Computed values

Q: What does r2SCAN give for Sr2Au2Ge [C2/m]?
A: The VLT (10 nm film) is 38 %, the energy width ΔE of the hyperbolic window is 0.00 eV and the absorptive part ε$_{2}$ of the interband dielectric function averaged from 800 to 2500 nm is 30.

Task: estimate the r2SCAN result for TlMnSeF$_{2}$ [P4/mmm].
Answer: VLT (10 nm film) 52 %, energy width ΔE of the hyperbolic window 1.38 eV and absorptive part ε$_{2}$ of the interband dielectric function averaged from 800 to 2500 nm 0.58